DFT results

In₃GaAl₂Sb₆ in #8, Cm configuration, 67% heteroatomic pairs / PET-MAD-S 1.6 (machine-learned potential) / GH: 22.84 GPa / Hill Young's modulus EH: 58.67 GPa / ω_max(Γ) of the simulation cell: 301.3 cm^-1 / configurational energy (Pm ordering taken as zero): 0.702 meV per atom / polycrystalline Poisson's ratio ν (Hill average): 0.285 / empirical-model Hv: 3.448 GPa
Zn₂SiO₄-V, (100) in-plane biaxial strain of -3.6%, no out-of-plane cell relaxation / DFT-r2SCAN / calculated direct gap Eg,dir: 3.498 eV; vs measured: unstrained Zn2SiO4 (willemite, R-3): band gap 5.4 eV
Pb₃Ti₂SnO₉ in #8, -1.5% uniaxial strain parallel to [001] / DFT-r2SCAN / directionally averaged hole effective mass (harmonic mean): 0.655 m0 / total energy per atom referenced to zero strain: 2.289 meV per atom / σ (uniaxial, tension positive): -3.441 GPa
MAX-phase Ti₂GaN, uniaxial [11̄00] strain of +1.6%, laterally clamped / DFT-PBEsol / calculated band gap Eg: 0.00 eV
Cu3AuIn5Sn3 in Cm / DFT-HSE06 / heat of formation: -0.07 eV/atom
ordered TiNiSi₀.₅Ge₀.₅ in #11, at 12 gigapascals / DFT-HSE06 / calculated band gap Eg: 0.00 eV
Na2AgCuTe2 in P-6m2 / r2SCAN50 / calculated band gap Eg: 3.67 eV
Mo₇Co₆ in #166 / DFT-r2SCAN / V/N: 12.9 Å³/atom
TiCu3 in Pm-3m / HSE03 (remark: doubtful) / V/N: 13.6 Å³/atom
ordered TiSi₀.₅Ge₀.₅ in #47, [001]–[100] shear strain: +1.5% / LAK / calculated band gap Eg: 0.00 eV
W₄ReMo₃Sn₄ in #38, -0.75% (100) biaxial strain / DFT-r2SCAN / first-shell Re bond distance (max.): 3.177 angstrom / (100) out-of-plane strain: 0.475 %
V₂PdSi₂ in #127, -2.25% (001) biaxial strain / DFT-PBEsol / density of states within about 0.2 eV of the Fermi energy: 0.828 states/eV per atom / total energy per atom referenced to zero strain: 12.20 meV per atom / average of the two in-plane principal stresses (tension taken as positive): -6.686 GPa
ReMo₃SSe₇ in #6 / r2SCAN+D3(BJ) / heat of formation: -0.64 eV/atom
MoPd4 in I4/mmm / PET-MAD-S 1.6 (machine-learned potential) / heat of formation: -0.06 eV/atom
Ge4SeTe3 in Pm, -0.8% uniaxial strain along [100] / HSE12s / calculated direct gap Eg,dir: 0.564 eV
SrSn₃Ti₄O₁₂ in #38, at 4 gigapascals / GW (G0W0@r2SCAN) / calculated direct gap Eg,dir: 2.592 eV
Hf3Ru4Sb in R-3m / LAK / density of states within about 0.2 eV of the Fermi energy: 0.826 states/eV per atom
TaRh₂Al in #123, uniaxial [110] strain of -3%, laterally clamped / LAK / calculated band gap Eg: 0.00 eV
AgMnPO₅ in #2 / MACE-MPA-0 (machine-learned potential) / bulk elastic modulus: 43 GPa
Cu2ZnGaTe4 in I-4, +0.5% uniaxial strain along [100] / DFT-r2SCAN / density of states within about 0.2 eV of the Fermi energy: 0.445 states/eV per atom / total energy per atom referenced to zero strain: 0.140 meV per atom / σ (uniaxial, tension positive): 0.304 GPa
CrS2 in Fmm2, on the lattice of VS2 / r2SCAN+D3(BJ) / median energy of optical excitations: 2.119 eV
Ag4NpO5 in I4/m / DFT-r2SCAN / calculated band gap Eg: 0.00 eV
LiC₂O₂ in #12 / DFT-HSE06 / calculated direct gap Eg,dir: 4.102 eV
LaNi₂Ge in #63 / DFT-r2SCAN / density of states within about 0.2 eV of the Fermi energy: 0.723 states/eV per atom